We ran r²SCAN+rVV10 on Y<sub>2</sub>PS (I4<sub>1</sub>/amd) (without spin polarization) and found that its heat of formation is -2.2 eV per atom.
We ran r2SCAN on orthorhombic manganese germanium nitride and found that its modulus of rigidity is 76 GPa and its tensile modulus is 198 GPa.
When Cd on Al's site in Sr12Al14O33 (I-4) is calculated with the study of a defect in HSE06 (in r²SCAN's lattice), the donor level below the CBM (HSE06) is 2.90 eV, the acceptor transition level of the defect above the valence band maximum (HSE06) is 0.86 eV and the ionisation energy of the defect's deepest level with respect to the nearer band edge (HSE06) is 0.86 eV.
We ran HSE06 with spin-orbit coupling on Ag<sub>2</sub>GeTe<sub>2</sub>S (Cmc2<sub>1</sub>) and found that its theoretical bandgap is 0.6 eV.
When Lu<sub>2</sub>OsIr<sub>3</sub> (P6<sub>3</sub>/mmc) is calculated with r2SCAN, the bulk modulus B<sub>0</sub> is 231 GPa.
When diopside (CaMgSi2O6) (C2/c) is calculated with HSEsol, the net spin moment is 0.0 μB/atom.
When interstitial Li in ZrTiO4 (P21212) is calculated with r²SCAN, against HSE06's band edges, the E<sub>C</sub> − E<sub>D</sub> is 0.50 eV and the depth of the defect's deepest level from the nearer band edge is 0.50 eV.
We ran a hydrogen-like model (on r²SCAN+rVV10's band mass) on interstitial Li in Ga<sub>2</sub>BiP (I-42d) (remark: a hydrogen-like estimate) and found that its E<sub>C</sub> − E<sub>D</sub> is 0.00 eV and its depth of the defect's deepest level from the nearer band edge is 0.00 eV.
We ran r²SCAN+rVV10 on the CuAu-ordered copper indium disulfide(001) surface and found that its ionization energy is 5.1 eV. Experimentally, CuInS2 (I-42d) has an ionisation energy of 5.05 eV.
When the Tc<sub>3</sub>Ni(10-10) surface (P6<sub>3</sub>/mmc) is calculated with r2SCAN (remark: on (10−10), with the saddle 0.16 eV below the gas), the r²SCAN barrier height E<sub>b</sub> for dissociative chemisorption of gaseous H<sub>2</sub>O is 0.00 eV.
We ran r²SCAN+rVV10 on MgZn2P2 (P-3m1) and found that its volume is 17 Å³ per atom.
We ran DD-r²SCANH with spin-orbit coupling on ThTaN<sub>3</sub> (Pnma) and found that its theoretical bandgap is 1.4 eV.
We ran r²SCAN+rVV10 on the Bi<sub>2</sub>GeO<sub>5</sub>(310) surface (Cmc2<sub>1</sub>) and found that its semi-local DFT electron affinity (EA) is 3.87 eV and its ionization energy (IE) calculated with a semilocal XC functional is 6.80 eV.
We ran r2SCAN on Ti3SnO (Pm-3m) and found that its modulus of rigidity is 76 GPa and its tensile modulus is 191 GPa.
We ran r²SCANh on BiGa<sub>7</sub>Nb<sub>8</sub>O<sub>32</sub> (Cm) and found that its heat of formation is -2.5 eV per atom.
When the (103) surface of Cu2PS4 (I-4) is calculated with r2SCAN, the surface energy γ is 0.4 J m-2.